Formula & Space group & Case & Theory & Remark & Result \\
\hline
monoclinic Cu4In3AlO8 & P2/m & P = 4 GPa & PET-OMat-S (machine-learned potential) & - & cell volume per atom 12.8 Å³ per atom \\
rhombohedral In4GaP5 & R3m & - & PET-MAD-S 1.6 (machine-learned potential) & - & formation energy -0.38 eV atom⁻¹ \\
In5GaSb6 & C2/m & - & r2SCAN & - & formation energy -0.03 eV atom⁻¹ \\
monoclinic Ti2Ni2GeSi3 & Pm & - & PBE & - & formation energy -0.42 eV atom⁻¹ \\
monoclinic Cu2InAlO4 & P2/m & ε_[010] = -0.75%, uniaxial & PBEsol & - & strain energy Es 0.437 meV/atom; longitudinal stress in uniaxial tension (+) or compression (−) -1.341 GPa \\
monoclinic ZrTa2SnS8 & P2 & - & LDA & - & computed band-gap energy 0.00 eV \\
monoclinic CaZrCd4Sb4 & P2/m & biaxially strained by -0.5% in the (001) plane & PBEsol & - & cell volume per atom 26.3 Å³ per atom \\
tetragonal Sr2RuSnO6 & P4/mcc & - & LAK & - & net magnetic moment μ 0.20 μB/atom \\
hexagonal SnGe & P6_3mc & - & revTPSS & doubtful: it includes the strain energy of another functional's geometry & formation energy 0.04 eV atom⁻¹ \\
Cs2Ag2TiSe4 & P42/mcm & on the lattice of Cs2Ag2TiS4 & LDA & - & CBM effective mass 0.81 m_e \\
tetragonal calcium hydride bromide & P4/nmm & biaxially strained by +1% in the (001) plane & r2SCAN+D3(BJ) & - & min. optical phonon freq. at Γ (imag. as negative) 86.16 1/cm \\
Ca3Fe2O6 & I4/mmm & - & PBE+U & - & formation energy -2.58 eV atom⁻¹ \\
Mo2ReS5Se & - & 2D sheet & PBEsol & - & unit cell dimension a 3.143 Å; cell length b 16.66 Å; mean nearest-neighbor separation 2.384 Å; thickness t measured between outermost atomic centres 3.238 Å; shortest Re nearest-neighbour distance 2.346 Å; first-shell Re bond distance (max.) 2.521 Å \\
Fe2PtCo & Cmmm & - & EAM (force field) & - & min. optical phonon freq. at Γ (imag. as negative) 82.76 1/cm \\
MnFe3B4 & Pm & -1% biaxial strain in the (001) plane & PBEsol & - & cell volume per atom 7.8 Å³ per atom \\
trigonal EuSnN2 & P3m1 & - & MACE-MPA-0 (machine-learned potential) & - & cell volume per atom 17.9 Å³ per atom \\
orthorhombic Ga2PAs & Pmn2_1 & biaxially strained by +2% in the (001) plane & LDA+SOC & - & directional harmonic mean hole mass ⟨1/mh*⟩⁻¹ 0.101 m_e \\
rock-salt titanium mononitride & Fm-3m & biaxially strained by +3% in the (001) plane & PBE & without LO-TO splitting & highest phonon wavenumber at q = 0 (without LO–TO splitting) 531 1/cm \\
Fe3Pt2Ni & P4/mmm & - & PBEsol & not the ground state & formation energy -0.02 eV atom⁻¹ \\
orthorhombic NaAuCl2 & Amm2 & - & PBE & - & D(E) averaged from about 0.2 eV below to about 0.2 eV above EF 0.084 states/eV per atom \\
tetragonal Au4NI & I-4m2 & - & PET-MAD-S 1.6 (machine-learned potential) & - & isotropic shear modulus μ (Hill approximation) 19.02 GPa; Young's modulus (Voigt–Reuss–Hill average) 53.32 GPa; elastic stiffness c11 107.7 GPa; elastic stiffness c12 70.14 GPa; elastic stiffness c13 84.95 GPa; elastic stiffness c33 138.3 GPa \\
cubic Y3TlZnP4 & P-43m & - & r2SCAN & - & formation energy -0.96 eV atom⁻¹ \\
brownmillerite-type Sr2In2O5 & - & - & TPSS & doubtful & directional harmonic mean hole mass ⟨1/mh*⟩⁻¹ 0.747 m_e \\
tetragonal HfZrCN & P4/mmm & - & LDA & - & D(E) averaged from about 0.2 eV below to about 0.2 eV above EF 0.237 states/eV per atom; ⟨vF⟩ 8.444 10⁵ m/s \\